Simulation summary

intermetallic Cs₂Au₂Cd₃ (C2/m)
functional: r2SCAN meta-GGA
⟨V_Bader⟩(Cs): 40.1 Å^3
⟨V_Bader⟩(Au): 31.0 Å^3
⟨V_Bader⟩(Cd): 28.4 Å^3

Pr₂Fe₂O₃S₂ (I4/mmm)
functional: r2SCAN meta-GGA
⟨V_Bader⟩(Pr): 17.9 Å^3
⟨V_Bader⟩(Fe): 10.3 Å^3
⟨V_Bader⟩(O): 12.7 Å^3
⟨V_Bader⟩(S): 24.8 Å^3

intermetallic YMg₅Pt₆ (P2/m)
functional: r2SCAN meta-GGA
⟨V_Bader⟩(Y): 12.9 Å^3
⟨V_Bader⟩(Mg): 5.3 Å^3
⟨V_Bader⟩(Pt): 26.4 Å^3

La₂Y₄Ge₃O₂ (I4/mmm)
functional: r2SCAN meta-GGA
⟨V_Bader⟩(La): 26.3 Å^3
⟨V_Bader⟩(Y): 15.7 Å^3
⟨V_Bader⟩(Ge): 37.5 Å^3
⟨V_Bader⟩(O): 14.3 Å^3